DFT (r2SCAN) gives YAl2Ge2 in P-3m1, #164 an interband ε2 (0.5 eV) of 8.9, an interband ε2 (0.75 eV) of 17, an interband ε2 (1 eV) of 22, an interband ε2 (1.25 eV) of 13, an interband ε2 (1.5 eV) of 12 and an interband ε2 (2 eV) of 13.
DFT (r2SCAN) gives Ca3Ni2Sn4 in C2/m, #12 an interband ε2 (3 eV) of 13 and an interband ε2 (5 eV) of 7.0.
DFT (r2SCAN) predicts that CaNiZn in P63/mmc, #194 has an interband ε2 (3 eV) of 8.7 and an interband ε2 (5 eV) of 2.2.
DFT (r2SCAN) predicts that Y2IrGa3 in P63/mmc, #194 has an interband ε2 (0.5 eV) of 22, an interband ε2 (0.75 eV) of 21, an interband ε2 (1 eV) of 26, an interband ε2 (1.25 eV) of 29, an interband ε2 (1.5 eV) of 23 and an interband ε2 (2 eV) of 20.